Simulation summary

1. GaN(0001) covered with ¾ Cl per top-layer Ga, one impact of a neutral 25 eV Xe atom, incident along the normal, on a line that passes 1.42 Å from Cl 1.8 Å above the top and 0.16 Å from Ga 0.1 Å below the top, slab at 0 K: r2SCAN molecular dynamics (remark: not checked against measurements; one trajectory, not a mean) kinetic energy retained by the reflected xenon 3.14 eV, Xe energy retention on reflection 12.5 %, exit angle of the scattered Xe from the surface normal 7 degrees, deflection angle of the reflected Xe from its incoming direction 173 degrees